DFT results

ZrNi$_{2}$Si$_{2}$ (zirconium nickel silicide) (#139), keeping the TaNi$_{2}$Si$_{2}$ lattice by mBEEF => computed bandgap energy 0.00 eV
Sc$_{2}$InAlN$_{4}$ (scandium indium aluminum nitride) (#6), +1% equibiaxial strain in (010) by r²SCAN => a-axis length 5.296 angstrom, lattice constant b 3.404 angstrom, unit cell dimension c 6.076 angstrom, ρ$_{calc}$ 4.362 g/cc, average nearest-neighbor distance ⟨d$_{NN}$⟩ 2.008 angstrom, minimum first-shell distance around In 2.167 angstrom
GaIn$_{5}$As$_{3}$PSb$_{2}$ (#1), +1.2% equibiaxial strain in (010) by PET-MAD-S 1.6 (machine-learned potential) (remark: without LO-TO splitting) => highest phonon wavenumber at q = 0 (without LO–TO splitting) 297 1/cm
CdCu$_{2}$SiS$_{2}$TeSe (#1) by HSE => avg. distance from Te to its 4 NNs 2.618 angstrom
intermetallic TaOsRh$_{2}$ (#123) by HSE => volume 14.4 Å3/atom
ScCd$_{3}$AlO$_{6}$ (scandium cadmium aluminum oxide) (#160), keeping the ScZn$_{3}$AlO$_{6}$ lattice by GW (G₀W₀@PBEsol) => computed smallest direct gap 2.393 eV
intermetallic Ta$_{3}$In (#123), +1.6% [001] uniaxial strain by GGA-PBEsol => electrical resistivity at 300 K 26.4 μΩ·cm
CuS (copper(II) sulfide) (#186), biaxially strained by +2.4% in the (0001) plane, cell otherwise fixed by r²SCAN => average nearest-neighbor distance ⟨d$_{NN}$⟩ 2.265 angstrom, minimum first-shell distance around S 2.257 angstrom, maximum first-shell bond length around sulfur 2.282 angstrom
intermetallic Mg$_{2}$Sc$_{2}$Cd$_{3}$Zn (#115) by HSE => electronic density of states near the Fermi level (within about 0.2 eV) 0.324 states/eV per atom
intermetallic Ta$_{2}$PtGa$_{3}$ (#166), keeping the Ta$_{2}$PtCu$_{3}$ lattice by HSE => electronic density of states near the Fermi level (within about 0.2 eV) 0.270 states/eV per atom
NaO (sodium peroxide) (#136) by GGA-PBEsol => power reflection coefficient at 589 nm 6.694 %, real refractive index (589 nm) 1.698, extinction coefficient k at 589 nm 0.007, real refractive index (193 nm) 1.708, extinction coefficient k at 193 nm 0.496
V3S4Se2 (P3m1) by rVV10 => formation energy per atom -0.87 eV atom⁻¹